Relaxed structures from a DFT study of the etch step *Ru + *OH + HCl(g) → *Ru-Cl + H2O(g) (HCl turning OH into H2O; once the site has reacted with 1 HCl) on Ru(0001), with a quarter layer of O in hcp hollows (2×2)

They can include metastable forms and reference structures, such as a clean host or a free molecule. Learned potentials proposed many of the starting structures, and made any amorphous part.

A slab (Cl2O3Ru64), relaxed in r2SCAN+rVV10 with the first 32 atoms held:
69
Lattice="10.788 0 0 -5.394 9.3427 0 0 0 22.5" pbc="T T F"
Ru 0 1.557 6
Ru 2.697 1.557 6
Ru 5.394 1.557 6
Ru 8.091 1.557 6
Ru -1.348 3.893 6
Ru 1.349 3.893 6
Ru 4.046 3.893 6
Ru 6.743 3.893 6
Ru -2.697 6.229 6
Ru 0 6.229 6
Ru 2.697 6.229 6
Ru 5.394 6.229 6
Ru -4.045 8.564 6
Ru -1.348 8.564 6
Ru 1.349 8.564 6
Ru 4.046 8.564 6
Ru 1.349 0.779 8.126
Ru 4.045 0.779 8.126
Ru 6.743 0.779 8.126
Ru 9.44 0.779 8.126
Ru 0 3.114 8.126
Ru 2.697 3.114 8.126
Ru 5.394 3.114 8.126
Ru 8.091 3.114 8.126
Ru -1.348 5.45 8.126
Ru 1.349 5.45 8.126
Ru 4.046 5.45 8.126
Ru 6.743 5.45 8.126
Ru -2.697 7.786 8.126
Ru 0 7.786 8.126
Ru 2.697 7.786 8.126
Ru 5.394 7.786 8.126
Ru 2.701 1.536 10.249
Ru 8.084 1.543 10.242
Ru -0.004 1.552 10.25
Ru 5.39 1.555 10.231
Ru -2.693 6.235 10.218
Ru 2.69 6.24 10.219
Ru -1.347 3.918 10.264
Ru 1.335 3.919 10.252
Ru 4.061 3.908 10.284
Ru 6.725 3.905 10.295
Ru -0.008 6.204 10.279
Ru 5.389 6.212 10.288
Ru -4.032 8.56 10.262
Ru -1.378 8.576 10.276
Ru 1.36 8.583 10.277
Ru 4.035 8.566 10.254
Ru 1.376 0.769 12.324
Ru 9.407 0.751 12.306
Ru 2.657 3.1 12.276
Ru 8.121 3.09 12.3
Ru 0.024 3.161 12.301
Ru -0.006 7.791 12.278
Ru 2.696 7.845 12.34
Ru 5.389 7.826 12.281
Ru 3.97 0.721 12.351
Ru 6.815 0.734 12.402
Ru 5.381 3.219 12.372
Ru -1.269 5.421 12.364
Ru 1.27 5.442 12.358
Ru 4.125 5.416 12.379
Ru 6.663 5.414 12.377
Ru -2.693 7.878 12.366
O 5.329 1.574 13.48
O -2.699 6.234 13.496
O 2.694 6.234 13.508
Cl 1.36 2.351 14.247
Cl 8.344 1.693 14.299

A slab (Cl2O3Ru64), relaxed in r2SCAN+rVV10 with the first 32 atoms held:
69
Lattice="10.788 0 0 -5.394 9.3427 0 0 0 22.5" pbc="T T F"
Ru 0 1.557 6
Ru 2.697 1.557 6
Ru 5.394 1.557 6
Ru 8.091 1.557 6
Ru -1.348 3.893 6
Ru 1.349 3.893 6
Ru 4.046 3.893 6
Ru 6.743 3.893 6
Ru -2.697 6.229 6
Ru 0 6.229 6
Ru 2.697 6.229 6
Ru 5.394 6.229 6
Ru -4.045 8.564 6
Ru -1.348 8.564 6
Ru 1.349 8.564 6
Ru 4.046 8.564 6
Ru 1.349 0.779 8.126
Ru 4.045 0.779 8.126
Ru 6.743 0.779 8.126
Ru 9.44 0.779 8.126
Ru 0 3.114 8.126
Ru 2.697 3.114 8.126
Ru 5.394 3.114 8.126
Ru 8.091 3.114 8.126
Ru -1.348 5.45 8.126
Ru 1.349 5.45 8.126
Ru 4.046 5.45 8.126
Ru 6.743 5.45 8.126
Ru -2.697 7.786 8.126
Ru 0 7.786 8.126
Ru 2.697 7.786 8.126
Ru 5.394 7.786 8.126
Ru 5.386 1.559 10.24
Ru -2.691 6.235 10.215
Ru 2.69 6.229 10.238
Ru 2.703 1.531 10.251
Ru 0 1.561 10.253
Ru 8.084 1.55 10.255
Ru -1.346 3.912 10.259
Ru 1.326 3.916 10.251
Ru 4.067 3.907 10.281
Ru 6.724 3.902 10.286
Ru -0.005 6.201 10.276
Ru 5.389 6.213 10.286
Ru -4.031 8.562 10.26
Ru -1.375 8.579 10.276
Ru 1.367 8.577 10.281
Ru 4.034 8.565 10.255
Ru 1.372 0.766 12.323
Ru 9.415 0.768 12.291
Ru -0.004 3.146 12.324
Ru 2.657 3.097 12.274
Ru 8.122 3.121 12.279
Ru -0.022 7.776 12.275
Ru 5.413 7.814 12.279
Ru 3.981 0.722 12.358
Ru 6.793 0.759 12.37
Ru 5.393 3.217 12.376
Ru -1.267 5.411 12.364
Ru 1.264 5.427 12.358
Ru 4.13 5.403 12.374
Ru 6.665 5.409 12.373
Ru 2.703 7.845 12.373
Ru -2.692 7.88 12.364
O 5.348 1.59 13.496
O -2.695 6.233 13.494
O 2.698 6.176 13.496
Cl 1.349 2.336 14.246
Cl 8.218 0.073 14.312
